r²SCAN run on orthorhombic Ba4BiInO8 in Cmmm finished: mean atoms-in-molecules (AIM) charge on Ba = 1.56 e, mean atoms-in-molecules (AIM) charge on Bi = 2.54 e, mean atoms-in-molecules (AIM) charge on In = 1.93 e, mean atoms-in-molecules (AIM) charge on O = -1.34 e
r²SCAN run on orthorhombic Fe3Co in Imma finished: Co–Co nearest-neighbor distance = 2.43 Å, Fe–Co nearest-neighbor distance = 2.45 Å, Fe–Fe nearest-neighbor distance = 2.46 Å
r²SCAN run on orthorhombic SrZn2AlGe in Imm2 finished: 4d-projected local density of states at the Fermi level per eV per strontium atom = 0.34, 3d-projected local density of states at the Fermi level per eV per zinc atom = 0.009, 3p-projected local density of states at the Fermi level per eV per aluminum atom = 0.22, 4s-projected local density of states at the Fermi level per eV per germanium atom = 0.014, 4p-projected local density of states at the Fermi level per eV per germanium atom = 0.18
r²SCAN run on orthorhombic RhPt6Ge in Fmmm finished: real part of the dielectric constant at a wavelength of 633 nm = -18, imaginary part of the dielectric function at 633 nm = 26
r²SCAN run on rhombohedral AgNO3 in R3c finished: electron density-of-states effective mass = 2.0 mₑ, effective conduction band density of states (300 K) = 7e+19 cm^-3, CB1–CB2 separation = 0.17 eV, hole eff. mass = 4.8 mₑ, valence-band density-of-states effective mass = 20 mₑ, effective DOS N_v (T = 300 K) = 2.2e+21 cm^-3
r²SCAN+rVV10 run on monoclinic KSr2AcSe4 in P2/m finished: K 3p orbital occupancy per atom = 6.0, centroid of the occupied K 3p PDOS (E_VBM = 0) = -12.57 eV, Ac 6d orbital occupancy per atom = 1.8, Ac 5f orbital occupancy per atom = 0.5, centroid of the occupied Ac 5f PDOS (E_VBM = 0) = -2.13 eV, Se 4p orbital occupancy per atom = 5.1
r²SCAN+rVV10 run on trigonal BaAg2Te2 in P-3m1 finished: Te 5p orbital occupancy per atom = 5.1, centroid of the occupied Te 5p PDOS (E_VBM = 0) = -2.46 eV
r²SCAN run on tetragonal Sc8Mo in I4/mmm finished: mean Sc Bader volume = 19.9 Å3, mean Mo Bader volume = 45.8 Å3